{"formula": "Ca2Ir3Al9", "sg": "Cmcm, #63", "xc": "r²SCAN", "E_form [eV atom⁻¹]": -0.81}